Simulation summary

arsenic(III) oxide (As₂O₃) in No. 5, substitutional Pb on the As site, 1 out of 12; DFT-LDA; computed widest DOS gap near the Fermi level EF 3.113 eV; computed HOMO-LUMO gap 0.000 eV [observed: undoped As2O3 (phase not stated): band gap = 4.0 eV]
YZn₆Ga₂ in No. 123, neutral Ga on the Y site, supercell of 36 atoms; r2SCAN+rVV10; electronic DOS in a window of about ±0.4 eV centered on the Fermi energy 0.236 states/eV per atom
NbGeTe4 in Cmc21, sheet, 1 layer; DFT-LDA (remark: doubtful: it includes the strain energy of another functional's geometry); formation energy -0.17 eV atom⁻¹
La₂Zn₅Al₃ in No. 115, neutral La vacancy, 40-atom cell, μi = μi(pure element); MACE-MPA-0 (machine-learned potential); ΔEf 3.72 eV
Al2SiS in I-42d, (110) surface, 3.9 Å film; r2SCAN meta-GGA; computed Eg 1.69 eV
cobalt trichloride (CoCl₃) in No. 12, two-dimensional crystal, 3-layer-thick film; HISS; computed Eg 4.02 eV
MgCu₅ in No. 155, neutral interstitial N atom, supercell of 24 atoms; N12; electronic DOS in a window of about ±0.4 eV centered on the Fermi energy 0.294 states/eV per atom
SrCu₂As₂, film, in (100) orientation,, thickness ≈ 11 Å, indices referred to the ordered cell, Ni substituted for the outermost Cu; PBEsol+DMFT; computed Eg 0.00 eV
MnSiGe in Fmm2; HSE12s; net spin moment 0.88 Bohr magnetons per atom
CrPS3Te in C2/m; rVV10; frequency of the lowest Γ-point optical mode (negative values denote imaginary frequencies) 60.55 cm⁻¹
In8Sn in I4/mmm, (110) surface, 6.8 Å film; PET-OMAD-S (machine-learned potential); surface formation energy 0.40 J m-2
La₃Ag₃Zn₈ in No. 12, neutral La vacancy (site 2 of 2), supercell of 28 atoms; r2SCAN+SOC; electronic DOS in a window of about ±0.4 eV centered on the Fermi energy 0.536 states/eV per atom
Ta2AlC MAX phase in P63/mmc, Li substituting for Ta, 1 in 16; DFT (PBEsol) (remark: doubtful); substitution energy E_sub 1.71 eV
Cd4SnS4Se in R3m, (11-20) surface, 7.8 Å film; TASK; IP 4.91 eV
TiIrZn₂ in No. 216, (110) surface plane, 6.5 Å thick film; PBEsol+DMFT; largest lasting magnetic moment of any d shell in the paramagnetic regime 0.383 Bohr magnetons; largest instantaneous d-shell moment m_inst 1.690 Bohr magnetons; effective mass enhancement 1.216
Sc₂Pd₂Ge₃ in No. 11, neutral Sc vacancy (12-fold site), 28-atom cell, μi = μi(pure element); DFT (PBEsol); ΔEf 3.14 eV